Simulation summary

DFT (PBE) gives MnFePtNi (Pmm2, No. 25) (ε_biax = -0.5% in the (001) plane) a volume per atom of 13.1 Å3/atom.